{"formula": "(0001) face of beta-Si3N4 carrying 6.0 NH2 sites and 6.0 NH sites per nm²", "case": "band of the rock of NH2 bonded to Hf and N (mixed with the twist of NH2 bonded to Hf and N; one mode per cell) at the reacting site after the step N-HfCl3* + N2H4 → N-HfCl2(NHNH2)* + HCl (earlier: HfCl4 binds at N-H and loses Cl as HCl), computational cell 1.5 nm² in area", "xc": "r2SCAN+rVV10", "remark": "not checked against measurements; the product may have lower forms; less sure, as it couples to atoms that were held", "infrared intensity I⊥ (per cell, field perpendicular to the surface plane) [km/mol]": 0.2}